First-principles data

crystal, symmetry, system, functional, remark, result
PdCu5Ga2, Pbam, (101) surface, r²SCAN, -, surface energy 1.47 J/m2
Zn7Si9Sb16, P-4, -, r²SCAN, -, volume 27.7 Å³/atom
Tl4SrCl6, R-3c, -, r2SCAN+rVV10, -, shear modulus 8 GPa; Young's modulus 22 GPa
Si2ON2, Cmc21, (110) surface, r²SCAN, -, surface energy 2.03 J/m2
trirutile CuTa2O6, -, -, r²SCAN, -, density 8.47 g/cm³; energy above competing phases 43 meV/atom; cohesive energy 6.63 eV/atom
MnIr2(3 1 1) surface, Cmmm, slab: large, the study of adsorption in BEEF-vdW (on RPBE's structures), -, spread of the adsorption energy of O over BEEF-vdW's ensemble 0.22 eV
LiPd2Ag3, Cmmm, -, r²SCAN, -, shear modulus 35 GPa; Young's modulus 95 GPa
double perovskite Ba2ScTaO6, -, -, "r2SCAN+rVV10, without spin-orbit coupling, over all directions", -, electron effective mass 0.65 m_e
ScIn3S6, R-3, elements: metals, r2SCAN+rVV10, -, energy of the cheapest swap of two unlike atoms 0.15 eV
calcium ferrite-type CaAl2O4(1 0 1) surface, -, -, r²SCAN, about 3.9 eV less on a face of like energy, semilocal electron affinity 2.28 eV; semilocal ionisation energy 7.75 eV
RhIr4, I4/m, -, r2SCAN+rVV10, -, surface energy of the lowest termination of the easiest face 2.85 J/m²
MnRhGe, Pnma, (101) surface, r²SCAN, -, surface energy 1.41 J/m2
MgZnS2, P-4m2, interstitial Cu, "the study of a defect (r2SCAN, against HSE06's band edges, with one trapped carrier's self-interaction removed)", -, "defect's formation energy in mid-gap, under the growth that favours it 1.03 eV; interstitial's formation energy in mid-gap, from its element 1.03 eV"
NaErCl4, P2/c, -, r²SCAN, 4f moments left out, magnetic moment 0.00 μB/atom
telluropalladinite (Pd9Te4), -, -, r²SCAN, -, magnetic moment 0.00 μB/atom
Nb3WSe8, Cm, -, r2SCAN+rVV10, -, "barrier to sliding 1.69 meV/Å²; barrier to sliding, at the harder gap if there are two 1.69 meV/Å²"